{"compound": "CaPa2F11", "space_group": "Ibam, orthorhombic", "method": "HSE06 hybrid DFT", "theoretical E_g^dir [eV]": 0.17}
{"compound": "RbPtPaSe3", "space_group": "Cmcm, orthorhombic", "method": "HSE06 hybrid DFT", "theoretical E_g^dir [eV]": 1.27, "theoretical electronic band gap E_g with SOC included [eV]": 1.13, "theoretical direct band gap with SOC [eV]": 1.17}
{"compound": "C4H7N8NaO3", "space_group": "P-1, triclinic", "method": "HSE06 hybrid DFT", "theoretical E_g^dir [eV]": 4.73, "theoretical electronic band gap E_g with SOC included [eV]": 4.62}
{"compound": "BaSc2(SeO3)4", "space_group": "P-1", "method": "HSE06 hybrid DFT", "theoretical E_g^dir [eV]": 5.64, "theoretical electronic band gap E_g with SOC included [eV]": 5.63}